Computed values

Compound	Symmetry	Case	Method	Remark	Result
orthorhombic NiYb	Pnma	-	DFT (r2SCAN)	4f levels left out	computed band gap 0.00 eV
monoclinic NiCu2Sn4	C2/m	(010) surface plane, 10.3-Å-thick slab	DFT (LDA)	doubtful: it includes the strain energy of another functional's geometry	surface energy 1.02 J/m2